{"formula": "Bi3 S6 Sb1", "sg": "P21", "xc": "DFT-HSE06", "calculated band gap [eV]": 1.6}
{"formula": "CeHf7O16", "sg": "P1", "xc": "DFT-HSE06", "calculated band gap with spin-orbit coupling [eV]": 3.56}
{"formula": "rutile SnO2", "sg": "P42/mnm", "xc": "AMSET without the carriers' screening of phonons (r2SCAN's bands fitted to HSE06's, with spin-orbit coupling)", "share of polar phonons in the pure crystal's scattering of holes at 900 K [%]": 99, "ratio of the best axis's peak power factor with holes at 900 K by AMSET to the worst axis's at that doping": 1.1, "peak power factor with holes at 900 K by AMSET along the best axis [μW/(cm K²)]": 2.5, "conductivity with 10¹⁹ holes per cm³ at 900 K by AMSET [S/cm]": 2, "mobility with 10¹⁹ holes per cm³ at 900 K by AMSET [cm²/(V s)]": 1}
{"formula": "Cl1 F1 O2 Sb2", "sg": "P-1", "xc": "r2SCAN+rVV10", "net magnetic moment [μB/atom]": 0.0}
{"formula": "S6 Si1 W2", "sg": "P-3m1", "case": "temperature: 300", "xc": "r2SCAN+rVV10", "lattice thermal conductivity in r2SCAN with dispersion forces at 300 K in the best direction [W/(m K)]": 126.8, "mean lattice thermal conductivity with one isotope of each element at 300 K by the Boltzmann equation in r2SCAN [W/(m K)]": 107.53, "share of the heat-carrying phonons' scattering that is by four-phonon collisions at 300 K by the Boltzmann equation in r2SCAN [%]": 4.9, "free path beyond which half of the heat is carried at 300 K by the Boltzmann equation in r2SCAN [nm]": 280.2, "lattice thermal conductivity along a at 300 K by the Boltzmann equation in r2SCAN [W/(m K)]": 126.83, "lattice thermal conductivity along b at 300 K by the Boltzmann equation in r2SCAN [W/(m K)]": 126.83}
{"formula": "NdCrOSeS", "sg": "C2/m", "case": "temperature: 300", "xc": "Boltzmann equation in the hybrid HSE06", "remark": "without scattering by spins", "mean lattice thermal conductivity in HSE06 at 300 K [W/(m K)]": 7.6, "lattice thermal conductivity in its worst direction at 300 K by the Boltzmann equation in HSE06 [W/(m K)]": 5.61, "ratio of the best direction's lattice thermal conductivity to the worst's at 300 K by the Boltzmann equation in HSE06": 1.92}
{"formula": "Ga2 Te5", "sg": "Cmc21", "xc": "AMSET without the carriers' screening of phonons (r2SCAN's bands fitted to HSE06's, with spin-orbit coupling)", "Seebeck coefficient with 10¹⁹ holes per cm³ at 600 K by AMSET [μV/K]": 456, "rate at which polar phonons scatter holes in the pure crystal at 600 K [per ps]": 170.7, "share of polar phonons in the pure crystal's scattering of holes at 600 K [%]": 85, "conductivity with 10¹⁹ holes per cm³ at 600 K by AMSET [S/cm]": 17}
{"formula": "K1 N3 O10 Ti1", "sg": "P21", "xc": "DFT-HSE06", "calculated band gap [eV]": 4.2}
{"formula": "TaOsAs", "sg": "Pnma", "case": "(100) surface", "xc": "r2SCAN+rVV10", "surface energy [J/m2]": 1.6}
{"formula": "Cr1 O4 Sc1 Sr1", "sg": "Pnma", "xc": "DFT-r2SCAN", "remark": "the magnetic order is undecided", "largest atomic moment [μB]": 2.46, "magnetisation [T]": 0.43, "lead of parallel spins over the best other order [meV per magnetic atom]": -0.1}
{"formula": "F6 Na2 Ti1", "sg": "R3", "xc": "DD-r2SCANH", "excess of the least direct gap over the band gap by DD-r2SCANH [eV]": 0.00}
{"formula": "Mo1 N2 Sc1", "sg": "P63/mmc", "case": "(10-12) surface", "xc": "DFT-r2SCAN", "surface energy [J/m2]": 1.0}
{"formula": "S4 Sn1 Tl2 Zn1", "sg": "I-42m", "xc": "DFT-r2SCAN", "formation energy [eV/atom]": -0.6}
{"formula": "NbWO5", "sg": "C2/c", "xc": "r2SCAN+U", "largest atomic moment [μB]": 0.42, "magnetisation [T]": 0.00, "lead of parallel spins over the best other order [meV per magnetic atom]": -1}
{"formula": "Au3 H1 Pd1", "sg": "P4/mmm", "xc": "DFT-PBEsol", "net magnetic moment [μB/atom]": 0.0}
{"formula": "Ge1 O6 Sb3", "sg": "P21", "xc": "DFT-r2SCAN", "bulk modulus [GPa]": 27}